Compound & Space group & System & Functional & Remark & Result & experimental value \\
\hline
InGa2Al3N6 & #156 & silicon on the nitrogen site (Si_N) (site 6 of 6), site fraction 1/18 & DFT (PBEsol) & - & a 3.239 Å; c-axis lattice parameter 15.92 Å; avg. dopant–NN distance (3 neighbors) 2.355 Å; relative variation of the volume per atom 4.366 % & - \\
MgZnSn2O6 & #146 & bismuth on the tin site (Bi_Sn) (site 2 of 2), site fraction 1/8 & DFT (PBEsol) & - & a 5.327 Å; c-axis lattice parameter 14.12 Å; avg. dopant–NN distance (6 neighbors) 2.243 Å; relative variation of the volume per atom 1.468 % & - \\
copper dialuminide & #139 & silver on the copper site (Ag_Cu), site fraction 1/9 & PBE+D3(BJ) & - & a 2.753 Å; c-axis lattice parameter 11.30 Å; avg. dopant–NN distance (12 neighbors) 2.713 Å; relative variation of the volume per atom 1.821 % & - \\
TaNbP2 & #7 & - & r2SCAN meta-GGA & - & a 4.710 Å; cell parameter along the b axis 4.710 Å; c-axis lattice parameter 6.183 Å; mass per unit volume 8.794 g/cm3; avg. NN distance r_NN 2.533 Å; conventional unit-cell parameter β 112.4 ° & - \\
Ir11Ni & P-6m2 & Cu substituting for Ir (site 5 of 6), 2.27% Cu & DFT (PBE) & - & a 2.738 Å; c-axis lattice parameter 26.36 Å; avg. dopant–NN distance (12 neighbors) 2.726 Å; relative variation of the volume per atom -0.309 % & - \\
GaAlP2 & P3m1 & - & DFT (PBEsol) & - & a 3.845 Å; c-axis lattice parameter 19.00 Å & - \\
scandium monoselenide & #139 & iodine on the selenium site (I_Se), 1-in-16 doping, with -1.6% equibiaxial strain parallel to (001) & DFT (PBE) & - & a 3.810 Å; c-axis lattice parameter 5.552 Å; avg. dopant–NN distance (6 neighbors) 2.942 Å; relative variation of the volume per atom 0.967 % & - \\
Mn3Ni3AsP2 & P-6 & Al substituting for Ni, 1 in 9 & DFT (PBE) & not the ground state & a 6.023 Å; c-axis lattice parameter 3.454 Å; avg. dopant–NN distance (4 neighbors) 2.418 Å; relative variation of the volume per atom 0.798 % & - \\
bcc indium & - & substitutional cadmium (Cd_In), site fraction 1/32 & r2SCAN meta-GGA & - & a 3.758 Å; avg. dopant–NN distance (8 neighbors) 3.204 Å; relative variation of the volume per atom -0.351 % & - \\
Mg5Al3 & C2 & - & DFT-LDA & - & a 5.993 Å; cell parameter along the b axis 8.637 Å; c-axis lattice parameter 6.659 Å; conventional unit-cell parameter β 116.0 ° & - \\
hcp palladium & - & - & DFT (PBEsol) & - & a 2.724 Å; c-axis lattice parameter 4.569 Å; mass per unit volume 12.04 g/cm3; avg. NN distance r_NN 2.724 Å; shortest nearest-neighbor distance 2.724 Å & Pd (Fm-3m): density = 12.01 g/cm³ (293 K) \\
HfZrSe4 & P21/m & - & PBE+D3(BJ) & - & a 8.840 Å; cell parameter along the b axis 3.734 Å; c-axis lattice parameter 8.851 Å; conventional unit-cell parameter β 93.58 ° & - \\
Cd2Zn3S5 & #8 & - & DFT (PBE) & - & a 6.882 Å; cell parameter along the b axis 3.973 Å; c-axis lattice parameter 16.58 Å & - \\
magnesium metasilicate & #44 & aluminum on the silicon site (Al_Si) (site 1 of 2), x_Al = 25% & DFT (PBE) & - & a 2.852 Å; cell parameter along the b axis 10.83 Å; c-axis lattice parameter 5.896 Å; avg. dopant–NN distance (6 neighbors) 1.901 Å; relative variation of the volume per atom 2.715 % & - \\
Bi5SbTe9 & #8 & - & r²SCAN+D3(BJ) & - & a 21.08 Å; cell parameter along the b axis 4.370 Å; c-axis lattice parameter 14.55 Å; mass per unit volume 7.395 g/cm3; avg. NN distance r_NN 3.074 Å; conventional unit-cell parameter β 129.1 ° & - \\
Ti4TaNb2Al9 & #47 & - & DFT-LDA & - & a 5.553 Å; cell parameter along the b axis 5.556 Å; c-axis lattice parameter 8.076 Å; mass per unit volume 5.338 g/cm3; avg. NN distance r_NN 2.774 Å; mean bond length at the Nb site for 12-fold coordination 2.803 Å & - \\